Simulation summary

r2SCAN meta-GGA run on Ba2PdAg (P4/mmm) finished: ε2^inter(0.5 eV) = 20, ε2^inter(0.75 eV) = 4.0, ε2^inter(1 eV) = 1.3, ε2^inter(1.25 eV) = 2.1, ε2^inter(1.5 eV) = 5.6, ε2^inter(2 eV) = 17
r2SCAN meta-GGA run on SnZr4C2 (Cmcm, #63) finished: ε2^inter(3 eV) = 14, ε2^inter(5 eV) = 8.3
r2SCAN meta-GGA run on Sr2IrCuC (P4/mmm) finished: ε2^inter(0.5 eV) = 7.7, ε2^inter(0.75 eV) = 3.6, ε2^inter(1 eV) = 6.2, ε2^inter(1.25 eV) = 14, ε2^inter(1.5 eV) = 18, ε2^inter(2 eV) = 14
r2SCAN meta-GGA run on AgNi3CaB (P6/mmm, #191) finished: ε2^inter(3 eV) = 9.9, ε2^inter(5 eV) = 5.4
r2SCAN meta-GGA run on Zn2Mg5Ba (Immm, #71) finished: ε2^inter(0.5 eV) = 74, ε2^inter(0.75 eV) = 42, ε2^inter(1 eV) = 30, ε2^inter(1.25 eV) = 26, ε2^inter(1.5 eV) = 25, ε2^inter(2 eV) = 17
r2SCAN meta-GGA run on YCo3Zn2 (P6/mmm) finished: ε2^inter(0.5 eV) = 45, ε2^inter(0.75 eV) = 48, ε2^inter(1 eV) = 45, ε2^inter(1.25 eV) = 28, ε2^inter(1.5 eV) = 22, ε2^inter(2 eV) = 18
r2SCAN meta-GGA run on PdPt3Zn (P21/m) finished: ε2^inter(0.5 eV) = 118, ε2^inter(0.75 eV) = 73, ε2^inter(1 eV) = 55, ε2^inter(1.25 eV) = 43, ε2^inter(1.5 eV) = 35, ε2^inter(2 eV) = 22
r2SCAN+rVV10 run on Y8GeAs3Te3 (R-3m) finished: ε2^inter(3 eV) = 9.7, ε2^inter(5 eV) = 8.8
r2SCAN meta-GGA run on Y3CoGa5 (P-62m) finished: ε2^inter(3 eV) = 20, ε2^inter(5 eV) = 9.0
r2SCAN meta-GGA run on Zn3Pt12Ti (P4/mmm, #123) finished: ε2^inter(0.5 eV) = 52, ε2^inter(0.75 eV) = 55, ε2^inter(1 eV) = 39, ε2^inter(1.25 eV) = 36, ε2^inter(1.5 eV) = 33, ε2^inter(2 eV) = 38
r2SCAN meta-GGA run on GaPt (P6_3/mmc, #194) finished: ε2^inter(0.5 eV) = 28, ε2^inter(0.75 eV) = 6.4, ε2^inter(1 eV) = 4.7, ε2^inter(1.25 eV) = 5.7, ε2^inter(1.5 eV) = 9.3, ε2^inter(2 eV) = 16
r2SCAN meta-GGA run on La8AuIn2 (C2/m) finished: ε2^inter(0.5 eV) = 82, ε2^inter(0.75 eV) = 57, ε2^inter(1 eV) = 42, ε2^inter(1.25 eV) = 37, ε2^inter(1.5 eV) = 35, ε2^inter(2 eV) = 23
r2SCAN meta-GGA run on Ni3Sb (Pm-3m) finished: ε2^inter(0.5 eV) = 22, ε2^inter(0.75 eV) = 16, ε2^inter(1 eV) = 30, ε2^inter(1.25 eV) = 52, ε2^inter(1.5 eV) = 42, ε2^inter(2 eV) = 18
r2SCAN meta-GGA run on Hf3ZrC2Se2 (P3m1) finished: ε2^inter(0.5 eV) = 38, ε2^inter(0.75 eV) = 31, ε2^inter(1 eV) = 31, ε2^inter(1.25 eV) = 28, ε2^inter(1.5 eV) = 24, ε2^inter(2 eV) = 12
r2SCAN meta-GGA run on WMoCr4 (F-43m) finished: ε2^inter(0.5 eV) = 95, ε2^inter(0.75 eV) = 52, ε2^inter(1 eV) = 40, ε2^inter(1.25 eV) = 40, ε2^inter(1.5 eV) = 41, ε2^inter(2 eV) = 42
r2SCAN meta-GGA run on Ag3Zn2Al (Cmmm) finished: ε2^inter(3 eV) = 13, ε2^inter(5 eV) = 2.4
r2SCAN meta-GGA run on BiGaPd6 (P4/mmm, #123) finished: ε2^inter(3 eV) = 14, ε2^inter(5 eV) = 6.0
r2SCAN meta-GGA run on Ni4FeHf (F-43m, #216) finished: ε2^inter(0.5 eV) = 41, ε2^inter(0.75 eV) = 93, ε2^inter(1 eV) = 80, ε2^inter(1.25 eV) = 54, ε2^inter(1.5 eV) = 44, ε2^inter(2 eV) = 22
r2SCAN meta-GGA run on InPd2Tm (Fm-3m, #225) finished: ε2^inter(0.5 eV) = 57, ε2^inter(0.75 eV) = 31, ε2^inter(1 eV) = 33, ε2^inter(1.25 eV) = 22, ε2^inter(1.5 eV) = 10, ε2^inter(2 eV) = 4.5
r2SCAN meta-GGA run on ordered LaGa1.5Al2.5 (Ibam, #72) finished: ε2^inter(0.5 eV) = 60, ε2^inter(0.75 eV) = 53, ε2^inter(1 eV) = 51, ε2^inter(1.25 eV) = 39, ε2^inter(1.5 eV) = 31, ε2^inter(2 eV) = 26
r2SCAN+U run on In2MnSbO8 (Cmmm, #65) finished: ε2^inter(0.5 eV) = 11, ε2^inter(0.75 eV) = 3.3, ε2^inter(1 eV) = 1.7, ε2^inter(1.25 eV) = 1.4, ε2^inter(1.5 eV) = 0.77, ε2^inter(2 eV) = 0.98
r2SCAN meta-GGA run on Ca3Ga2Si4 (C2/m) finished: ε2^inter(0.5 eV) = 26, ε2^inter(0.75 eV) = 31, ε2^inter(1 eV) = 22, ε2^inter(1.25 eV) = 19, ε2^inter(1.5 eV) = 10, ε2^inter(2 eV) = 5.7
r2SCAN meta-GGA run on Pt2IrNi (Cmmm, #65) finished: ε2^inter(0.5 eV) = 141, ε2^inter(0.75 eV) = 74, ε2^inter(1 eV) = 48, ε2^inter(1.25 eV) = 36, ε2^inter(1.5 eV) = 32, ε2^inter(2 eV) = 24
r2SCAN meta-GGA run on YRhGe3 (Pmn21) finished: ε2^inter(3 eV) = 14, ε2^inter(5 eV) = 10
r2SCAN meta-GGA run on Sn2Pt9Pd (P4/mmm, #123) finished: ε2^inter(0.5 eV) = 105, ε2^inter(0.75 eV) = 49, ε2^inter(1 eV) = 34, ε2^inter(1.25 eV) = 38, ε2^inter(1.5 eV) = 39, ε2^inter(2 eV) = 27
r2SCAN meta-GGA run on In3Cu2NiZr2Hf (Amm2, #38) finished: ε2^inter(0.5 eV) = 51, ε2^inter(0.75 eV) = 33, ε2^inter(1 eV) = 31, ε2^inter(1.25 eV) = 33, ε2^inter(1.5 eV) = 28, ε2^inter(2 eV) = 21
r2SCAN meta-GGA run on La3B2N3 (P2/m) finished: ε2^inter(0.5 eV) = 12, ε2^inter(0.75 eV) = 13, ε2^inter(1 eV) = 8.6, ε2^inter(1.25 eV) = 5.5, ε2^inter(1.5 eV) = 5.8, ε2^inter(2 eV) = 6.5
r2SCAN meta-GGA run on RuVTa2 (Fm-3m, #225) finished: ε2^inter(0.5 eV) = 48, ε2^inter(0.75 eV) = 45, ε2^inter(1 eV) = 46, ε2^inter(1.25 eV) = 35, ε2^inter(1.5 eV) = 37, ε2^inter(2 eV) = 31
r2SCAN meta-GGA run on ScGd3O (Pm-3m, #221) finished: ε2^inter(0.5 eV) = 62, ε2^inter(0.75 eV) = 34, ε2^inter(1 eV) = 26, ε2^inter(1.25 eV) = 25, ε2^inter(1.5 eV) = 22, ε2^inter(2 eV) = 16
r2SCAN meta-GGA run on InTi6Sb2 (P-62m, #189) finished: ε2^inter(0.5 eV) = 48, ε2^inter(0.75 eV) = 42, ε2^inter(1 eV) = 37, ε2^inter(1.25 eV) = 38, ε2^inter(1.5 eV) = 35, ε2^inter(2 eV) = 15
r2SCAN meta-GGA run on AgZr2C (R-3m, #166) finished: ε2^inter(3 eV) = 11, ε2^inter(5 eV) = 8.6
r2SCAN meta-GGA run on Sn4Cu2NbTi (P4mm, #99) finished: ε2^inter(0.5 eV) = 50, ε2^inter(0.75 eV) = 29, ε2^inter(1 eV) = 25, ε2^inter(1.25 eV) = 29, ε2^inter(1.5 eV) = 33, ε2^inter(2 eV) = 32